Computed values

Hf₃Ni₃Zn₂ in P6₃/mcm / DFT-r2SCAN / magnetic moment 0.00 μ_B/atom
CuBe₄Cd₃Sn₈P₁₆ in I4̄ / DFT-r2SCAN / magnetic moment 0.00 μ_B/atom
ZnSc₃N₂ in P6₃/mmc / DFT-r2SCAN / magnetic moment 0.03 μ_B/atom
Ag₈InAl₇O₁₆ in P3̄m1 / DFT-HSE06 / magnetic moment 0.00 μ_B/atom